First-principles data

Compound & Symmetry & System & Method & Remark & Result \\
\hline
α-quartz silicon(IV) oxide & P3$_2$21 & sulfur–zirconium complex (SO–ZrSi), charge 0, atom: Zr with 3 O at 1.93 to 1.94 Å and 1 S at 2.40 Å, part of the defect & HSE06 ΔSCF on r²SCAN geometries & such values missed their lab check, which had only other elements & Zr 3d core-level binding energy shift relative to substitutional Zr on the Si site in charge state 0 -0.30 eV \\
gas-phase reaction Pd(triaz)2 → Pd(triaz) + triaz & - & triaz: 1,3-diisopropyltriazenido & a collision-limit estimate on r²SCAN-D4//PBE0-D3(BJ) & not checked against measurements & upper limit of log10 k∞ (k∞ in s⁻¹) at 200 °C -12.4; upper limit of log10 k∞ (k∞ in s⁻¹) at 300 °C -6.3; upper limit of log10 k∞ (k∞ in s⁻¹) at 400 °C -2.0 \\
TiF$_3$* → TiF$_2$* + F* step on the Al-terminated γ-TiAl(110) slab & - & - & optB88-vdW//rev-vdW-DF2 & the same calculation in rev-vdW-DF2 missed its lab check & forward barrier E$_a$,fwd, referenced to the adsorbed reactant 0.72 eV \\
CaAg2Ge2 & I4/mmm & - & HSE06 & not checked against measurements & ρ₀λ product along a (constant mean free path approximation) 18.6 ×10⁻¹⁶ Ω m²; product of bulk resistivity and electron mean free path for current along c, with constant mean free path 12.0 ×10⁻¹⁶ Ω m²; direction-averaged ρ₀λ product (constant mean free path approximation) 15.7 ×10⁻¹⁶ Ω m² \\
O-site N in amorphous In-Ga mixed oxide ([In]:[Ga] = 1:1) & - & O site originally coordinated by Ga (1.83 Å) and two In (2.11 and 2.16 Å) & DD-PBE0 & a learned potential made the glass; not checked against measurements, and a related check on crystals missed; a single hole may be bound too weakly; one site in one model & (1+/0) charge transition level below the CBM 1.26 eV; (0/1−) charge transition level below the CBM 1.11 eV; (1+/0) charge transition level above the VBM 2.24 eV; (0/1−) charge transition level above the VBM 2.40 eV \\
gaseous TeI3 & - & name: tellurium triiodide & binary-encounter-Bethe (BEB) theory on Hartree-Fock orbitals with an ωB97M-V threshold & not checked against measurements & peak total electron-impact ionisation cross-section 20.4 Å²; incident electron energy at maximum ionization cross section 53 eV \\
regular O atom near the interface of an amorphous Al$_2$O$_3$ film on a bixbyite In$_2$O$_3$(001) surface & - & 1.2 Å into the amorphous Al2O3 from interface 1, total charge +1, reaction: O-H → H on another O, sought towards the channel's middle & HSE06 & one path at one site in one model; not checked against measurements & E$_a$ (forward) 1.20 eV \\
gaseous InCl3(NCMe)⁺ & - & doublet, cation of: (acetonitrile)trichloroindium & ωB97X-D3(BJ) & - & vibrational zero-point energy 1.375 eV \\